Calculated properties

Task: estimate the r2SCAN meta-GGA result for Si substituting for Ge (site 4 of 6) in Ge3C4 (Cm) (1 in 18).
Answer: density of states within about 0.4 eV of the Fermi level 0.153 states/eV per atom

Task: estimate the HSE06 hybrid DFT result for titanium-site niobium (Nb_Ti) in TiPd₆In (P4/mmm) (site fraction 1/4).
Answer: density of states within about 0.4 eV of the Fermi level 0.178 states/eV per atom

Task: estimate the HSE06 hybrid DFT result for tin-site gallium (Ga_Sn) (site 2 of 4) in La₃Ru₂Sn₇ (P2/m) (site fraction 1/14).
Answer: density of states within about 0.4 eV of the Fermi level 0.489 states/eV per atom

Q: What does DFT (PBEsol) give for ordered Ta₀.₇₅Nb₀.₂₅Ru₃ (Im3̄m)?
A: The density of states within about 0.4 eV of the Fermi level is 1.096 states/eV per atom, the shear modulus (Hill average) is 146.7 GPa, the Young's modulus (Hill average) is 378.9 GPa, the highest zone-centre vibration of the computed cell is 211.9 cm⁻¹, the energy of mixing from NbRu3 and TaRu3 in the Pm-3m structure is -0.410 meV/atom and the Poisson's ratio (Hill average) is 0.292.

Q: What does DFT (PBEsol) give for a neutral native platinum interstitial (Ptᵢ) in Sr₄PtAg (P4/mmm) (24 atoms per supercell)?
A: The density of states within about 0.4 eV of the Fermi level is 0.586 states/eV per atom.

Q: What does mBEEF give for hafnium-site zirconium (Zr_Hf) in Hf₂Ti₃Si₄ (P2₁/c) (site fraction 1/8)?
A: The density of states within about 0.4 eV of the Fermi level is 0.569 states/eV per atom.

Task: estimate the r2SCAN meta-GGA result for Ca4Rh4SnSi2GeN4 (Pm).
Answer: density of states within about 0.4 eV of the Fermi level 0.205 states/eV per atom and energy of mixing from Ca2Rh2SiGeN2 and Ca2Rh2SnSiN2 in the P21/m structure 3.205 meV/atom

Q: What does DFT (PBEsol) give for oxygen-site silicon (Si_O) in pyrite IrO₂ (site fraction 1/32)?
A: The density of states within about 0.4 eV of the Fermi level is 0.587 states/eV per atom.